formula & space group & case & theory & remark & result \\
\hline
W on Ga's site with added H near the interface of amorphous Al2O3 on β-Ga2O3(-201) & - & 7.0 Å on the β-Ga2O3 side of interface 1 & HSE06 & one site in one model & total spin magnetization in charge state 0 2 μ_B; max. Hirshfeld spin per atom (W, q = 0) 1.58 μ_B \\
6.5 Cl atoms nm⁻² on initially bare Si0.5Ge0.5(100) with p(2×2) buckled dimers & - & reaction HCl(g) → Cl(surface) + 1/2 H2(g), cell area 1.23 nm² & RPBE//r2SCAN+rVV10 & r2SCAN+rVV10 missed its lab check on metals; one random arrangement of the alloy & integral reaction energy at this coverage, averaged from zero coverage -1.11 eV \\
In2O3(111) (bixbyite, Ia-3, fluorinated surface, 3.4 F/nm²) & - & reaction In(NH2)2* + F* → In vacancy + InF(NH2)2(g) at a top In atom (originally bonded to 3 O and 3 F), cell area 1.78 nm² & rev-vdW-DF2//r2SCAN+rVV10 & not checked against measurements & energy change on desorption of the etch product 5.07 eV \\
aqueous-phase rupture of the Ti–N linkage in Ti(OH)3-NHTi(OH)3, a molecular model of surface-oxidised titanium nitride, by H2O2 whose O–O bond stays unbroken & - & 3 additional explicit H₂O, etchant at 1 mol L⁻¹, path starting with binding of the new group at the metal center & B3LYP-D4/C-PCM & this method missed its lab check; the metal has fewer neighbors than in many solids, so may react far more easily than its film; the metal may hold too few waters; ωB97M-V's barriers on metals are below measured ones; forms with a further bridge, which can be much lower, were left out & free energy rise between the two structures that determine the ωB97M-V barrier (25 °C) 33.9 kJ mol⁻¹ \\
ordered Ga0.25Al0.75P & P-43m, No. 215 & B_Al, atomically ordered alloy & HSE06 & - & only stable charge state q 0.00 e \\
single interstitial Ag atom in a-Ta2O5 & - & charge state q = -1, electron chemical potential at midgap, average over the cells' most stable sites & r2SCAN & not checked against measurements; a learned potential made the glass; the glass settled further in some cells; charge or spin leaves the guest in some cells & solution energy relative to bulk Ag 3.50 eV; incorporation energy relative to an isolated Ag atom 0.62 eV \\
α-quartz GeO2 & P3121 & C migration by the vacancy mechanism, path: the lowest for long-range travel, on O's site, paired with a vacancy of O, charge 0 & r2SCAN & a rival form or path lies close; the supercell may bias an open shell's anisotropy; not checked against measurements & lowest eigenvalue of the saddle-point elastic dipole tensor relative to the orientation-averaged ground state (positive for lattice expansion) 0.3 eV; intermediate principal value of the saddle-point elastic dipole tensor relative to the orientation-averaged ground state (positive = expansive) 1.6 eV; max. principal value of the migration dipole tensor, transition state minus orientational average of the ground state (> 0 for expansion) 8.3 eV \\
Mo(110), with half a layer of O in threefold hollows (2×1) & - & C atom (in C3H7O; bonded to 3 H and C; one of 2 alike) of reacted Ti(OiPr)4 (split into C9H21O3Ti (on Mo and O) and C3H7O (on Mo)), coverage 0.55 per nm² & r2SCAN ΔSCF on r2SCAN+rVV10 geometries & its lab check passed, but had no case like this; other products may be lower & binding energy of the C 1s photoemission line (zero at the Fermi level, calibrated using one measured line) 284.76 eV \\
ZnO (zinc(II) oxide) & P63mc, No. 186 & wurtzite, [2-1-10] tension at a fixed hydrostatic pressure of 4 GPa, other stress components relaxed, stress and strain relative to the hydrostatic state & r2SCAN & - & lateral strain in the [0001] direction at 15% elongation -5.9 %; lateral strain in the [0001] direction at 15.4% elongation -6.1 %; lateral strain in the [0001] direction at 15.8% elongation -6.3 %; lateral strain in the [0001] direction at 17.5% elongation -7.7 % \\
zinc-blende GaAs & F-43m & As on Ga's site next to Mg on Ga's site, in its lowest form at each charge & HSE06 & - & relaxation volume for q = -1, EF at the VBM 17.4 Å³; V_rel (q = -1, EF = CBM) -1.4 Å³; (dE_f/dε_∥)_min over orientations, (001) biaxial strain, tension positive, q = -1, EF = E_VBM -92 meV/%; biaxial strain coefficient of the defect formation energy ((001) plane, tensile positive), highest value over all orientations, charge state -1, Fermi energy at the valence-band edge -86 meV/%; strain sensitivity of the defect formation energy under [110] uniaxial tensile stress, signed minimum over orientations (q = -1, Fermi level at VBM) -66 meV/%; formation energy change per unit tensile strain under [110] uniaxial stress, highest value over orientations, q = -1, EF at the valence band maximum -18 meV/% \\
amorphous In-Ga-Zn oxide (In:Ga:Zn = 2:1:3) & - & In atom (with a share of the trapped electrons; neighbours O at 2.20, 2.23, 2.26 and 2.45 Å; nearest metal Zn at 2.65 Å; 3.23 Å from the defect) at interstitial H (charge -1; as a hydroxyl; nearest metals Zn at 2.5 Å, Zn at 2.6 Å, In at 2.8 Å, Ga at 3.0 Å and In at 3.2 Å) & LAK on r2SCAN geometries & such values missed their lab check, which had only other elements; a learned potential made the glass; it may ionize in a larger cell; metals trap two of the electrons, and in HSE06 such forms are almost never as stable as charge +1; includes a lasting rearrangement of the glass & ¹¹⁵In NMR quadrupolar coupling parameter C_Q -311 MHz; quadrupolar asymmetry 0.39 \\
Si–C bond cleavage by H3PO4 in the low-k organosilicate cluster model Si(OSiH3)2(OH)-CH3 in aqueous solution & - & with 3 extra explicit water molecules and 1 M etchant, via an associative route other than the lowest route identified & r2SCAN-D4/SMD//B3LYP-D4 & this method missed its lab check & activation free energy at 25 °C (largest rise from the reactants or any earlier minimum) 174.7 kJ mol⁻¹ \\
Al7BN8 & Cm, No. 8 & K_B, atomically ordered alloy & HSE06 & a charge may not be stable; a further charge may be stable & highest stable charge q 4 e \\
beryllium and titanium co-doped GaN, rocksalt phase, at 12.5% and 12.5% of the cation sites, respectively & - & 0 GPa, Ga36Be6Ti6N48 quasirandom supercell, single configuration & r2SCAN+rVV10 & not checked against measurements & unit-cell parameter a 4.209 Å \\
BN & F-43m & Fe on B's site next to a vacancy of B, in the lowest form on its migration path & PBEsol & not checked against measurements & lowest principal value of the defect elastic dipole, q = -3, Fermi energy at the valence-band maximum (expansion positive) 13.1 eV; median eigenvalue of Pij for q = -3 and EF = Ev (positive = lattice expansion) 25.3 eV; maximum principal elastic dipole, charge -3, EF − E_VBM = 0 (positive for expansion) 31.1 eV \\
clean (10-10) facet of AlN & - & ordered monolayer of the carboxylic acid C13H23F3O2 (R-COOH → RCOO* + H*, R = 12,12,12-trifluorododecyl, H* on a surface anion), coverage 3.24 molecules nm⁻², 1 per surface cell & r2SCAN+rVV10 on rev-vdW-DF2 geometries & not checked against measurements & ΔE_rxn per molecule (vs uncoated surface + gas, negative if favourable) -5.78 eV \\
beryllium and silicon co-doped AlN, rocksalt phase, at 8.33% and 8.33% of the cation sites, respectively & - & 0 GPa, Al40Be4Si4N48 quasirandom supercell, single configuration & r2SCAN+rVV10 & not checked against measurements & unit-cell parameter a 4.007 Å \\
one Ag adatom at the A step of Ir(111), the step with a square microfacet & - & - & RPBE & - & relative energy of the lower-edge step site (terrace = 0) -0.544 eV \\
Sr4Ti3O10:Pb (Ruddlesden-Popper structure, 4 Pb in place of Sr per 2 f.u.) & - & most stable configuration found, fully relaxed cell, P1 symmetry & r2SCAN+rVV10 & not checked against measurements; its symmetry isn't settled & mean Pb–X distance (X = bonded atom) 2.480 Å; smallest nearest-neighbor distance around Pb 2.381 Å; Pb-site ECoN 5; maximum displacement of lead atoms from their ideal sites 0.17 Å; mean Sr–X distance (X = bonded atom) 2.754 Å; smallest nearest-neighbor distance around Sr 2.658 Å \\
adsorbate-free Al(111) & - & surface Al atom (bonded to 9 Al, and to Ru of the adsorbate; 0.1 Å above the adsorbate-free surface's top heavy atom) beside the adsorbed product of the step RuCp2 → Ru(C5H5)* + C5H5*, coverage = 0.91/nm2 & RPBE ΔSCF on r2SCAN+rVV10 geometries & its lab check passed, but had no case like this; the product may have lower forms & binding energy of the Al 2p3/2 photoemission line (zero at the Fermi level, calibrated using one measured line) 72.76 eV; XPS chemical shift of Al 2p3/2 from the substrate component 0.12 eV \\
gaseous MoSCl3 & - & name: trichlorosulfidomolybdenum & G0W0@ωB97X-D3(BJ)//ωB97X-D3(BJ) & not checked against measurements & EB of occupied level 1 (numbered from the HOMO, degenerate levels grouped) 8.6 eV; EB of occupied level 2 (numbered from the HOMO, degenerate levels grouped) 10.9 eV; EB of occupied level 3 (numbered from the HOMO, degenerate levels grouped) 11.0 eV; EB of occupied level 4 (numbered from the HOMO, degenerate levels grouped) 11.6 eV; EB of occupied level 5 (numbered from the HOMO, degenerate levels grouped) 12.0 eV; EB of occupied level 6 (numbered from the HOMO, degenerate levels grouped) 12.1 eV \\
amorphous InGaO_x (In/Ga = 3/1) & - & O atom (bonded to 3 In and 1 Ga; 3.71 Å from the defect) at interstitial H (charge +1; as a hydroxyl; nearest metals In at 2.6 Å, Ga at 2.6 Å, Ga at 2.7 Å, In at 2.9 Å and In at 2.9 Å) & r2SCAN & such values missed their lab check; a learned potential made the glass & ¹⁷O quadrupolar coupling constant C_Q -2.79 MHz; quadrupolar asymmetry 0.33 \\
3C-silicon carbide & - & Si_i, 3C polytype, charge +3, spin 1/2, about C3v symmetry, nucleus: Si with 4 C at 1.81 to 2.01 Å and 1 Si at 2.40 Å, 2.4 Å from the atom with the most spin, mean of 3 alike & PBEsol on HSE06 geometries & the cell is far too small for this state & net spin within the atom's Voronoi cell 0.024 electrons \\
single interstitial W atom in a-Si2N2O & - & charge state q = +1, electron chemical potential at midgap, average over the cells' most stable sites & PBEsol on r2SCAN geometries & not checked against measurements; a learned potential made the glass; the guest binds to a flaw of the glass in some cells; this method may prefer other sites & solution energy relative to bulk W 4.11 eV; incorporation energy relative to an isolated W atom -5.03 eV \\
OH/H-terminated Ge(100)-(2×1) (one of each per dimer, all OH on one side of the row) & - & etch step (*Ge)2(*GeH)Ge(OH) + HF(g) + H2O(g) → (*Ge)(*GeH)GeF(OH) + *GeH + H2O(g) (HF breaking the Ge-Ge back bond, with H2O as the proton's relay), the Ge whose 2.44 Å bond is severed, initially bonded to O (1.80 Å) and Ge (2.44, 2.45, 2.52 Å), simulation cell of 1.28 nm² & r2SCAN+rVV10 & - & vibrational zero-point correction to ΔE‡ with respect to the pre-reaction adsorption complex -0.13 eV; ΔZPE (separated reactants → TS) 0.06 eV; zero-point vibrational energy (ZPVE) correction to the coadsorption energy of the two unreacted molecules 0.19 eV; zero-point energy correction to the reaction energy from separated reactants to separated products 0.02 eV \\
Si2N2O (disilicon dinitride oxide) & Cmc21, No. 36 & Ni_Si, total spin moment of 5 μB in the +1 charge state and 4 μB in the 0 charge state & HISS & the spin is unsure; such values missed their lab check & emission FWHM at 0 K for electron capture in charge state +1 0.65 eV \\
bare (-111) surface of monoclinic ZrO2 & - & Ge atom (in Cl3Ge; bonded to 3 Cl, and to O of the surface) of reacted GeCl4 (split into Cl3Ge (on O and Zr) and Cl (on Zr)), coverage = 0.75/nm2 & PBEsol ΔSCF on r2SCAN+rVV10 geometries & its lab check passed, but had no case like this; a 3p hole stands in for the 3d one; other products may be lower & Ge 3d5/2 binding energy (referenced to the vacuum level of the adsorbate-free surface, calibrated to one measured line) 37.86 eV \\
Ru substituting for Si at the coincidence interface of C54 TiSi2(001) with two sheets of graphene & - & substituting on the most open Si site, one solute atom per 0.59 nm², matched at 1:4 surface cells, rotated by 0.1°, graphene strained by -2.8% and -3.4%, with a the shortest axis and c the longest & r2SCAN+rVV10 & not checked against measurements; an idealized interface, with no sites tried inside the graphene & bulk-to-segregation-site energy difference for the solute, substitutional in bulk TiSi2 as reference (negative = exothermic segregation) -0.87 eV \\
am-Al2O3 with a surface OH concentration of 7.2 per nm² & - & Si atom (in a molecule with no bond to the surface; bonded to 3 H and N) of intact adsorbed SiH3(NiPr2), coverage = 0.90/nm2 & r2SCAN on r2SCAN+rVV10 geometries & one small patch, and a learned potential made the glass; the surface is metastable, as it has a lower form & Bader atomic charge q(Si) in the electronic ground state 2.71 e; QTAIM charge of Si in the presence of the core hole, including the hole's charge 2.05 e; Bader electrons gained by the adsorbate upon core-hole creation (overestimates the charge transfer) 0.08 \\
GaP (gallium(III) phosphide) & - & Ta_Ga, charge 0, spin 1, about Td symmetry, nucleus: Ta with 4 P at 2.42 to 2.43 Å, part of the defect and with the most spin & r2SCAN on HSE06 geometries & transition-metal guests' couplings missed their lab check; the orbital term is left out, and may be large; the isotropic part lacks core polarization; in a test radical the isotropic part was over 25% off the all-electron value & ¹⁸¹Ta anisotropic hyperfine parameter b (A∥ = a + 2b) 0.00 MHz \\
a single Sn adatom on Si(111), with one F on each top Si atom & - & - & PBEsol & the same calculation in r2SCAN+rVV10 missed its lab check on barriers; the adatom is metastable, as it's lower once it enters or rearranges the surface; it may sink or react before it hops; an idealized termination & hopping diffusion barrier E_hop along the lowest-barrier direction 0.164 eV \\
zircon-type hafnium orthosilicate & - & Si_Hf–Si_Hf pair, charge +2, spin 1, about C1 symmetry, nucleus: Si with 4 O at 1.60 to 1.68 Å, part of the defect, 3.99 Å from the atom with the most spin & HSE06 & the isotropic part lacks core polarization & ²⁹Si A-tensor principal component of least magnitude 0.23 MHz; ²⁹Si A-tensor principal component of second-largest magnitude -0.24 MHz; largest-magnitude principal value of the ²⁹Si hyperfine tensor 0.34 MHz \\